First-principles data

Task: estimate the PBE+D3(BJ) result for monoclinic GaIn₅Se₆ (No. 8).
Answer: electron effective mass 0.07 mₑ

Task: estimate the GGA-PBEsol result for rhombohedral C₈Ge₃Si₄Sn (No. 160).
Answer: electron effective mass 0.33 mₑ

Q: What does LDA give for triclinic Pd₄S₄SeTe₃ (No. 1) (remark: doubtful: the gap is so narrow that the bands may be inverted)?
A: The electron effective mass is 0.45 mₑ.

Task: estimate the rSCAN result for monoclinic LiN₆NaSi₄ (No. 8).
Answer: electron effective mass 0.46 mₑ

Q: What does GGA-PBEsol give for triclinic GeMg₄N₈Si₃ (No. 1)?
A: The electron effective mass is 0.34 mₑ.

Q: What does PBE+D3(BJ) give for an isolated sheet of monoclinic CaCdI₄ (No. 10) (2 layers)?
A: The electron effective mass is 0.45 mₑ.

Q: What does mBJ give for monoclinic GeSi₁₀Sn (No. 6)?
A: The electron effective mass is 0.29 mₑ.

Task: estimate the PBE+D3(BJ) result for a sheet of InGaSe2 (P-3m1) (3 layers).
Answer: electron effective mass 0.14 mₑ